Computed values

- AlH3(NMe3) adsorbed on bare NiAl(110), coverage 1.08 per nm², intact: vdW-DF2 length of the shortest adsorbate-to-surface H-Ni bond 1.61 angstrom
- SiHMe3 adsorbed on bare NiSi(010), in the setting Pnma, whose b is the shortest axis, coverage 0.89 per nm², intact: vdW-DF2 (remark: the thin slab distorts; the surface is metastable, as it has a lower form) length of the shortest adsorbate-to-surface H-Ni bond 1.82 angstrom
- H<sub>2</sub> adsorption on Ni-terminated δ-Ni<sub>2</sub>Si(100), axes ordered b < a < c: rev-vdW-DF2 d(H_ads–Ni_surf), shortest 1.64 angstrom, H–H bond length in the adsorbate 0.84 angstrom
- H(ads) on bare Ni(100), atomic adsorption, coverage 1.04 per nm²: rev-vdW-DF2 length of the shortest adsorbate-to-surface H-Ni bond 1.84 angstrom